First-principles data

Q: What does r2SCAN with the gap of HSE06, with independent particles give for Bi<sub>2</sub>MgTiO<sub>6</sub> [P2<sub>1</sub>/c]?
A: The highest principal refractive index at 450 nm is 2.72.

Q: What does r2SCAN with the gap of HSE06, with independent particles give for ZnAlON [Pmc2<sub>1</sub>]?
A: The highest principal refractive index at 450 nm is 2.08.

Task: estimate the r2SCAN with the gap of HSE06, with independent particles result for Be<sub>3</sub>AlPSe<sub>3</sub> [R3m].
Answer: highest principal refractive index at 450 nm 2.63